DFT results

- ligand-exchange pathway from BCl3 + AlH3 to BHCl2 + AlH2Cl in the gas phase: ωB97X-D3(BJ) reaction entropy at 298 K and 1 bar 24.2 J/(mol K), zero-point contribution to the reaction enthalpy 8.5 kJ/mol
- the gas-phase reaction Si(CH3)2(N(CH3)2)2 + SiH(OSiH3)3 → Si(CH3)2(N(CH3)2)(Si(OSiH3)3) + HN(CH3)2, second reactant: a molecular model of a hydride; surface modeled: silica: ωB97X-D3(BJ) reaction entropy at 298 K and 1 bar -2.7 J/(mol K), zero-point contribution to the reaction enthalpy 6.1 kJ/mol
- reaction of ScBr3 with N2H4 to form Sc(NH2NH)Br2 and HBr in the gas phase: ωB97X-D3(BJ) reaction entropy at 298 K and 1 bar -6.0 J/(mol K), zero-point contribution to the reaction enthalpy -13.7 kJ/mol
- the gas-phase reaction MoO2Br2 + Si(NH2)4 → MoO2(NHSi(NH2)3)Br + HBr, second reactant: a molecular model of an amino group; surface modeled: silicon nitride: ωB97X-D3(BJ) (remark: the pair has a much lower bound form, so the molecule may stay on the site instead; the new group bends back onto the metal, which a surface may not allow) reaction entropy at 298 K and 1 bar -25.4 J/(mol K), zero-point contribution to the reaction enthalpy -8.5 kJ/mol
- gas-phase abstraction Ni(tmeda)Cl2 + CH3 → Ni(tmeda)Cl + CH3Cl, tmeda: tetramethylethylenediamine: ωB97X-D3(BJ) reaction entropy at 298 K and 1 bar 16.6 J/(mol K), zero-point contribution to the reaction enthalpy 14.1 kJ/mol
- formation of W(SiCl2F)F5 from WF6 and SiCl2 via gas-phase insertion: ωB97X-D3(BJ) reaction entropy at 298 K and 1 bar -152.1 J/(mol K), zero-point contribution to the reaction enthalpy 6.7 kJ/mol
- ligand-exchange pathway from InF3 + Al(CH3)2Cl to InClF2 + Al(CH3)2F in the gas phase: ωB97X-D3(BJ) reaction entropy at 298 K and 1 bar 9.6 J/(mol K), zero-point contribution to the reaction enthalpy 0.5 kJ/mol
- gas-phase reaction MoO2Br2 + Si(OH)(NH2)3 → MoO(OSi(NH2)3)(OH)Br2, second reactant: a molecular model of a silanol on nitride; surface modeled: silicon nitride: ωB97X-D3(BJ) (remark: the new group bends back onto the metal, which a surface may not allow) reaction entropy at 298 K and 1 bar -197.0 J/(mol K), zero-point contribution to the reaction enthalpy 6.6 kJ/mol
- formation of MoO2(SiH2Br)Br from MoO2Br2 and SiH2 via gas-phase insertion: ωB97X-D3(BJ) (remark: a species has a lower, rearranged form) reaction entropy at 298 K and 1 bar -142.3 J/(mol K), zero-point contribution to the reaction enthalpy 15.0 kJ/mol
- gas-phase reaction MoOF4 + SiF(OH)(OSiH3)2 → Mo(OSiF(OSiH3)2)(OH)F4, second reactant: a molecular model of a silanol beside a fluoride; surface modeled: silica: ωB97X-D3(BJ) reaction entropy at 298 K and 1 bar -204.5 J/(mol K), zero-point contribution to the reaction enthalpy 7.4 kJ/mol
- formation of Ru(NH2)2(CO)3 from Ru(CO)3 and N2H4 by gas-phase oxidative addition: ωB97X-D3(BJ) reaction entropy at 298 K and 1 bar -171.0 J/(mol K), zero-point contribution to the reaction enthalpy -0.3 kJ/mol
- ligand-exchange pathway from Si(OCH3)4 + Al(CH3)3 to Si(CH3)(OCH3)3 + Al(CH3O)(CH3)2 in the gas phase: ωB97X-D3(BJ) reaction entropy at 298 K and 1 bar 19.4 J/(mol K), zero-point contribution to the reaction enthalpy 2.8 kJ/mol
- silyl-transfer reaction Rh(CH2CHCH2)3 + Si2H6 → Rh(CH2CHCH2)2(SiH3) + SiH3CH2CHCH2 in the gas phase: ωB97X-D3(BJ) reaction entropy at 298 K and 1 bar 31.1 J/(mol K), zero-point contribution to the reaction enthalpy 0.9 kJ/mol
- ligand-exchange pathway from SiH2I2 + AlH3 to SiH3I + AlH2I in the gas phase: ωB97X-D3(BJ) reaction entropy at 298 K and 1 bar 11.1 J/(mol K), zero-point contribution to the reaction enthalpy 5.3 kJ/mol
- formation of CuHCl2 from CuCl and HCl by gas-phase oxidative addition: ωB97X-D3(BJ) (remark: a species has a lower, rearranged form; a species is a high-lying triplet, not what would really form) reaction entropy at 298 K and 1 bar -98.1 J/(mol K), zero-point contribution to the reaction enthalpy -6.8 kJ/mol
- gas-phase reaction Ru(TMM)(CO)2 + CH3OH → RuH(CH3O)(TMM)(CO)2, tmm: trimethylenemethane: ωB97X-D3(BJ) (remark: a species has a lower, rearranged form) reaction entropy at 298 K and 1 bar -173.0 J/(mol K), zero-point contribution to the reaction enthalpy -3.1 kJ/mol
- gas-phase reaction Si(CH3)3(NHSi(CH3)3) + Si(OH)(OSiH3)3 → Si(CH3)3(OSi(OSiH3)3) + Si(CH3)3(NH2), second reactant: a molecular model of a lone silanol; surface modeled: silica: ωB97X-D3(BJ) reaction entropy at 298 K and 1 bar -11.3 J/(mol K), zero-point contribution to the reaction enthalpy 1.6 kJ/mol
- gas-phase abstraction Pt(MeCp)(CH3)3 + NH2 → Pt(MeCp)(CH2)(CH3)2 + NH3: ωB97X-D3(BJ) reaction entropy at 298 K and 1 bar 2.7 J/(mol K), zero-point contribution to the reaction enthalpy 3.3 kJ/mol
- gas-phase reaction WCl5 + Si(OH)2(OSiH3)2 → W(OSi(OH)(OSiH3)2)Cl4 + HCl, second reactant: a molecular model of a geminal silanol; surface modeled: silica: ωB97X-D3(BJ) reaction entropy at 298 K and 1 bar -47.7 J/(mol K), zero-point contribution to the reaction enthalpy -7.5 kJ/mol
- the gas-phase ligand exchange Rh(CH2CHCH2)3 + Al(CH3)3 → Rh(CH2CHCH2)2(CH3) + Al(CH2CHCH2)(CH3)2: ωB97X-D3(BJ) reaction entropy at 298 K and 1 bar 18.0 J/(mol K), zero-point contribution to the reaction enthalpy -0.6 kJ/mol
- the gas-phase insertion IrF6 + SiCl2 → Ir(SiCl2F)F5: ωB97X-D3(BJ) (remark: a species has a lower, rearranged form) reaction entropy at 298 K and 1 bar -136.9 J/(mol K), zero-point contribution to the reaction enthalpy 3.6 kJ/mol
- abstraction ScCl3(g) + H(g) → ScCl2(g) + HCl(g): ωB97X-D3(BJ) reaction entropy at 298 K and 1 bar 30.2 J/(mol K), zero-point contribution to the reaction enthalpy 13.4 kJ/mol
- gas-phase reaction MoO2Br2 + SiH3OSiOSiH3 → MoO2(SiBr(OSiH3)2)Br, second reactant: a molecular model of a twofold Si, which is a silylene; surface modeled: silica: ωB97X-D3(BJ) (remark: a species has a lower, rearranged form) reaction entropy at 298 K and 1 bar -171.7 J/(mol K), zero-point contribution to the reaction enthalpy 5.1 kJ/mol
- gas-phase reaction WCl5 + SiH(NH2)3 → WHCl4 + SiCl(NH2)3, second reactant: a molecular model of a hydride on nitride; surface modeled: silicon nitride: ωB97X-D3(BJ) reaction entropy at 298 K and 1 bar 20.3 J/(mol K), zero-point contribution to the reaction enthalpy 0.8 kJ/mol
- ligand-exchange pathway from AlH(CH3)2 + SiH2I2 to Al(CH3)2I + SiH3I in the gas phase: ωB97X-D3(BJ) reaction entropy at 298 K and 1 bar -3.6 J/(mol K), zero-point contribution to the reaction enthalpy 4.0 kJ/mol
- ligand-exchange pathway from NbCl5 + Al(C2H5)3 to Nb(C2H5)Cl4 + Al(C2H5)2Cl in the gas phase: ωB97X-D3(BJ) reaction entropy at 298 K and 1 bar 10.3 J/(mol K), zero-point contribution to the reaction enthalpy 3.9 kJ/mol
- the gas-phase addition RuO4 + Si2H6 → RuO2(SiH3O)2: ωB97X-D3(BJ) reaction entropy at 298 K and 1 bar -125.6 J/(mol K), zero-point contribution to the reaction enthalpy 10.1 kJ/mol
- ligand-exchange pathway from Si(OCH3)4 + Si2H6 to SiH(OCH3)3 + CH3OSiH2SiH3 in the gas phase: ωB97X-D3(BJ) reaction entropy at 298 K and 1 bar 35.0 J/(mol K), zero-point contribution to the reaction enthalpy 1.6 kJ/mol
- conversion of Ir(acac)(CO)2 to IrH(acac)I(CO)2 by vapor-phase oxidative addition of HI, acac: acetylacetonate: ωB97X-D3(BJ) (remark: the path may end in a higher isomer of the product) reaction entropy at 298 K and 1 bar -152.8 J/(mol K), zero-point contribution to the reaction enthalpy 12.0 kJ/mol
- gas-phase ligand exchange Ti(CH3)2Cp2 + AlH3 → TiH(CH3)Cp2 + AlH2(CH3): ωB97X-D3(BJ) reaction entropy at 298 K and 1 bar 44.5 J/(mol K), zero-point contribution to the reaction enthalpy -0.8 kJ/mol
- the gas-phase ligand exchange RuOF4 + BH3 → RuH(O)F3 + BH2F: ωB97X-D3(BJ) (remark: a species has a lower, rearranged form) reaction entropy at 298 K and 1 bar 29.8 J/(mol K), zero-point contribution to the reaction enthalpy 5.1 kJ/mol
- gas-phase abstraction reaction of TiCl4 with SiH3 to give TiCl3 and SiH3Cl: ωB97X-D3(BJ) reaction entropy at 298 K and 1 bar 16.9 J/(mol K), zero-point contribution to the reaction enthalpy 7.8 kJ/mol